near-interfacial V_O in an amorphous La2O3/SiO2 bilayer, both layers amorphous, 4.9 Å into the amorphous La2O3 from interface 2, at a site bonded to 4 La by r2SCAN (remark: one site in one model; shallow levels aren't counted; the defect moves or rebonds away from this site; a lower structure may be missing) → equilibrium trap charge state with EF at Ev of a-La2O3 2 e, q(EF = E_CBM), a-La2O3 0.00 e